At the r²SCAN level, BeTe₂Zn (P4̄m2, No. 115) shows an atomic volume of 25.5 A^3/atom. At the r²SCAN level, Cd₂CuGaS₄ (I4̄, No. 82) shows an atomic volume of 21.7 A^3/atom.